Calculated properties

Ba₃Sn₂RuO₉ (P4/mmm, #123), (001) facet
functional: r2SCAN meta-GGA
remark: on the SnO2 side of (001), O next to Sn, H to O
energy of H2O's fragments side by side in r2SCAN: -1.10 eV

Pt₂NiAl (P4/mmm, #123), (111) facet
functional: r2SCAN meta-GGA
remark: on (111), O next to Al and Ni, H to Ni and Pt
energy of H2O's fragments side by side in r2SCAN: -0.99 eV

Ir₆ZnGa₅ (Immm, #71), (100) facet
functional: r2SCAN meta-GGA
remark: on (100), nearest to Ga and Ir
energy of H2O's fragments side by side in r2SCAN: -0.80 eV

CoRuGa₂ (Fm3̄m, #225), (110) facet
functional: r2SCAN meta-GGA
remark: on (110), O next to Co, Ga and Ru, H to Ru
energy of H2O's fragments side by side in r2SCAN: -0.76 eV

Fe₂Co₃NiGaSi (Pmn2₁, #31), (010) facet
functional: r2SCAN meta-GGA
remark: on (010), O next to Co and Fe, H to Co, Fe and Ni
energy of H2O's fragments side by side in r2SCAN: -0.77 eV

NdBi11SbOSe7 (Cm), (001) surface
functional: r2SCAN meta-GGA
remark: on the Se side of (001), O next to Nd, H to O
energy of H2O's fragments side by side in r2SCAN: -0.79 eV

Nb₄MoC₅ (I4/m, #87), (310) facet
functional: r2SCAN meta-GGA
remark: on (310), O next to Nb, H to C
energy of H2O's fragments side by side in r2SCAN: -0.86 eV

ScNi2Pt9CuZn3 (Pmmm), (101) surface
functional: r2SCAN meta-GGA
remark: on the ScNiPt5Zn side of (101), O next to Sc, H to Pt
energy of H2O's fragments side by side in r2SCAN: -1.21 eV

hexagonal CoNiP (P-62m), (11-21) surface
functional: r2SCAN meta-GGA
remark: on the CoP side of (11−21), next to Co and Ni
energy of H2O's fragments side by side in r2SCAN: -1.33 eV

Zr3Hg2C2 (R-3m), (0001) surface
functional: r2SCAN meta-GGA
remark: on (0001), next to Hg
energy of H2O's fragments side by side in r2SCAN: 0.32 eV

La₃Ir₂Zn (Pnma, #62), (100) facet
functional: r2SCAN meta-GGA
remark: on (100), O next to La, H to Ir
energy of H2O's fragments side by side in r2SCAN: -3.06 eV

HfNbC2 (P4/nmm), (001) surface
functional: r2SCAN meta-GGA
remark: on (001), O next to Nb, H to C
energy of H2O's fragments side by side in r2SCAN: -0.50 eV

PbYBi₁₀OSe₈ (Cm, #8), (001) facet
functional: r2SCAN meta-GGA
remark: on the Se side of (001), O next to Y, H to O
energy of H2O's fragments side by side in r2SCAN: -1.16 eV

LiPt₄Cu₇ (P2/m, #10), (212̄) facet
functional: r2SCAN meta-GGA
remark: on (21−2), O next to Cu, Li and Pt, H to Pt
energy of H2O's fragments side by side in r2SCAN: -1.04 eV

Na₂Ni₃Ge₅ (Ibam, #72), (010) facet
functional: r2SCAN meta-GGA
remark: on (010), O next to Ge and Na, H to Ge and Ni
energy of H2O's fragments side by side in r2SCAN: -0.82 eV

HfTiPbN (P6̄m2, #187), (0001) facet
functional: r2SCAN meta-GGA
remark: on the Hf side of (0001), next to Hf
energy of H2O's fragments side by side in r2SCAN: -3.65 eV

Ti₉Au₂C₆Cl₄ (P3̄1m, #162), (0001) facet
functional: r2SCAN meta-GGA
remark: on (0001), O next to Au, H to Au and Ti
energy of H2O's fragments side by side in r2SCAN: 0.56 eV

Co₂VN₃ (Imm2, #44), (010) facet
functional: r2SCAN meta-GGA
remark: on (010), O next to Co, H to N
energy of H2O's fragments side by side in r2SCAN: -1.20 eV

Ni₂Zn₃Si (Fd3̄m, #227), (100) facet
functional: r2SCAN meta-GGA
remark: on the Ni2Zn side of (100), next to Ni and Zn
energy of H2O's fragments side by side in r2SCAN: -0.81 eV

Ca₂SnO₂ (P4/nmm, #129), (001) facet
functional: r2SCAN meta-GGA
remark: on the CaO side of (001), O next to Ca, H to O
energy of H2O's fragments side by side in r2SCAN: -0.89 eV

Mg2Ti3N2 (P63/mmc), (0001) surface
functional: r2SCAN meta-GGA
remark: on (0001), next to Mg
energy of H2O's fragments side by side in r2SCAN: -2.60 eV

Zr₃GaN (Cmcm, #63), (130) facet
functional: r2SCAN meta-GGA
remark: on (130), next to Zr
energy of H2O's fragments side by side in r2SCAN: -2.92 eV

Hg₃Ti₆N₄ (P6₃/mmc, #194), (0001) facet
functional: r2SCAN meta-GGA
remark: on (0001), next to Hg
energy of H2O's fragments side by side in r2SCAN: 0.76 eV

Sc6Rh8Pb3 (P4/mmm), (001) surface
functional: r2SCAN meta-GGA
remark: on (001), next to Pb
energy of H2O's fragments side by side in r2SCAN: 1.19 eV